* trigonal Sc4N (space group P-3m1, No. 164): r²SCAN volume per atom 19.5 Å3/atom
* SrInGaO4 (space group P-1): r²SCAN volume per atom 14.0 Å3/atom
* hexagonal divanadium nitride: r²SCAN volume per atom 10.3 Å3/atom
* orthorhombic Sn2SrO5 (space group Pbam, No. 55): r²SCAN volume per atom 14.0 Å3/atom
* hexagonal Ta3N2 (space group P63/mmc, No. 194): r²SCAN volume per atom 12.4 Å3/atom
* tetragonal TiMn2Si (space group P4/mmm, No. 123): OFR2 volume per atom 11.8 Å3/atom
* trigonal TaSnGaO6 (space group P312, No. 149): r2SCAN+rVV10 volume per atom 10.8 Å3/atom
* monoclinic CoCrTi2As2 (space group P21/m, No. 11): optB88-vdW volume per atom 14.0 Å3/atom